DFT results

| Compound | Space group | Method | Formation energy [eV per atom] |
|---|---|---|---|
| MgMn₃Te₄ | P4/nmm, tetragonal | r2SCAN+rVV10 | -0.66 |